Computed values

Crystal; Space group; Theory; Hole mass (along c) [m_e]; Hole mass (along b) [m_e]; Hole mass (along a) [m_e]
Mn4MgO8; Imm2; r²SCAN+U; 1.6; 3.4; 3.5